{"formula": "ReVCl₆", "sg": "R3", "xc": "r²SCAN+U", "total magnetic moment per atom [μB per atom]": 0.00}
{"formula": "Cr₂Si₄O₁₁", "sg": "R3", "xc": "r²SCAN+U", "crystal density [g/cm^3]": 2.96, "ΔE vs. competing phases [meV atom⁻¹]": 30}
{"formula": "MnSbF8", "sg": "P21", "xc": "r²SCAN+U+rVV10", "remark": "the magnetic order is undecided", "largest atom-resolved magnetic moment [Bohr magnetons]": 3.29, "spontaneous magnetization [T]": 0.38, "lowest energy among non-FM spin configurations, referenced to FM [meV per magnetic atom]": 0.0}
{"formula": "GeH2Br2", "sg": "C2/c", "xc": "rev-vdW-DF2", "total magnetic moment per atom [μB per atom]": 0.00}
{"formula": "Ag₂RbPS₄", "sg": "I-42m", "xc": "an optimally tuned hybrid (PBE-based, with a spin-orbit correction)", "calculated difference between the minimum direct gap and the fundamental gap with the optimally tuned hybrid functional [eV]": 0.46}
{"formula": "BaCd(SO4)2", "sg": "C2/m", "xc": "HSE06", "calculated minimum vertical gap between the valence and conduction bands [eV]": 6.40, "crystal density [g/cm^3]": 3.94, "ΔE vs. competing phases [meV atom⁻¹]": 14}
{"formula": "WKSbO₆", "sg": "C2", "xc": "r2SCAN", "formation energy from the elements [eV per atom]": -2.02}
{"formula": "Ni₂Cu₅O₇", "sg": "C2/m", "xc": "r2SCAN", "formation energy from the elements [eV per atom]": -0.83}